Zr2TaNbC2N2 in Pc, 2 + 2 superlattice | PBE | electronic density of states near the Fermi level (within about 0.4 eV): 0.310 states/eV per atom
Mg3Sb2As4 in P-43m | vdW-DF-cx | electronic density of states near the Fermi level (within about 0.4 eV): 0.262 states/eV per atom
TiPtSi2 in Pmn21 | PBE | electronic density of states near the Fermi level (within about 0.4 eV): 0.398 states/eV per atom
TiCrCoNiSb2 in R3m, 1/1 SL | PBEsol | electronic density of states near the Fermi level (within about 0.4 eV): 0.523 states/eV per atom | spin polarization ratio near the Fermi energy: 83.49 % | largest atomic spin magnetic moment: 2.905 Bohr magnetons
CoNi2Cu in P3m1 | rSCAN | electronic density of states near the Fermi level (within about 0.4 eV): 0.938 states/eV per atom | spin polarization ratio near the Fermi energy: -68.78 % | largest atomic spin magnetic moment: 2.008 Bohr magnetons
CoNiSSe in P3m1, 1/1 SL | PBEsol | electronic density of states near the Fermi level (within about 0.4 eV): 0.809 states/eV per atom
PdNiSeTe in P3m1 | PBEsol | electronic density of states near the Fermi level (within about 0.4 eV): 0.609 states/eV per atom
NbW2CrAsP in P4mm, 1/1 SL | r²SCAN | electronic density of states near the Fermi level (within about 0.4 eV): 0.493 states/eV per atom
NbWS2Se2 in Pm, 1/1 SL | LDA | electronic density of states near the Fermi level (within about 0.4 eV): 0.369 states/eV per atom
Nb4AsP3 in Cm | SCAN | electronic density of states near the Fermi level (within about 0.4 eV): 0.247 states/eV per atom
La3Sc in Imm2 | r²SCAN | electronic density of states near the Fermi level (within about 0.4 eV): 1.592 states/eV per atom
TiVGe2 in Immm | PBE | electronic density of states near the Fermi level (within about 0.4 eV): 0.651 states/eV per atom
Ag in C2/m | PBEsol | electronic density of states near the Fermi level (within about 0.4 eV): 0.262 states/eV per atom
LaGe2 in P6/mmm | PBEsol | electronic density of states near the Fermi level (within about 0.4 eV): 0.604 states/eV per atom
PdNiGeSi in Pmm2 | PBEsol | electronic density of states near the Fermi level (within about 0.4 eV): 0.310 states/eV per atom
TaNbCN in Pmma, 1/1 SL | PBEsol | electronic density of states near the Fermi level (within about 0.4 eV): 0.411 states/eV per atom
TiMoS4 in P-6m2 | PBE (remark: doubtful) | electronic density of states near the Fermi level (within about 0.4 eV): 0.215 states/eV per atom
Ga3AlN2SbP in Cm, 1/1 SL | LDA | electronic density of states near the Fermi level (within about 0.4 eV): 0.197 states/eV per atom
CoNiCu2 in P4mm | SCAN | electronic density of states near the Fermi level (within about 0.4 eV): 0.732 states/eV per atom | spin polarization ratio near the Fermi energy: -60.16 % | largest atomic spin magnetic moment: 1.974 Bohr magnetons
InGaNAs in Pmm2 | BLYP | electronic density of states near the Fermi level (within about 0.4 eV): 0.196 states/eV per atom
Cu2OSe in C2 | PBE | electronic density of states near the Fermi level (within about 0.4 eV): 0.395 states/eV per atom
TaVNbCN2 in Amm2, 1/1 SL | r²SCAN | electronic density of states near the Fermi level (within about 0.4 eV): 0.289 states/eV per atom
HfZrCN in P3m1 | LDA | electronic density of states near the Fermi level (within about 0.4 eV): 0.323 states/eV per atom
CdHgAs4 in F222, 1 + 1 superlattice | PBEsol | electronic density of states near the Fermi level (within about 0.4 eV): 0.129 states/eV per atom